We ran harmonic transition-state theory on r2SCAN+rVV10//rev-vdW-DF2 on the reaction Ru(dmpd)2* → Ru(CH3C(CH)CHC(CH2)CH3)(dmpd)* + H* on Ru(0001) precovered with 10.1 H per nm² (1.59 nm² cell, dmpd: 2,4-dimethylpentadienyl) (remark: the same calculation in rev-vdW-DF2 missed its lab check on clean surfaces' barriers; the search may have missed a lower arrangement of the layer; may be too fast, as any rise to the separated fragments isn't counted) and found that its log10 kf(200 °C) in s⁻¹ is 10.6, its log10 kf(300 °C) in s⁻¹ is 11.1 and its log10 kf(400 °C) in s⁻¹ is 11.5.

We ran harmonic transition-state theory on optB88-vdW//rev-vdW-DF2 on HCOOH* → HCOO* + H* on acac-precovered Ir(111) (3.1 acac/nm²) (1.61 nm² cell, acac: acetylacetonate) (remark: the same calculation in rev-vdW-DF2 missed its lab check on clean surfaces' barriers; the layer rearranges into a lower form than its reference; the layer has a lower arrangement that the search missed; counts from the reactant's rearranged layer; the top may be too high, as its layer is in a higher form than the reactant's; the search may have missed a lower arrangement of the layer) and found that its log10 kf(200 °C) in s⁻¹ is 3.6, its log10 kf(300 °C) in s⁻¹ is 5.0 and its log10 kf(400 °C) in s⁻¹ is 6.0.